Computed values

ordered InSe0.5S0.5 (Pm) by PBE+D3(BJ) → volume 27.8 Å³/atom